- Ta2NbC3 in Cmcm, (001) surface, 4.4 Å film: r2SCAN surface energy 1.8 J m⁻²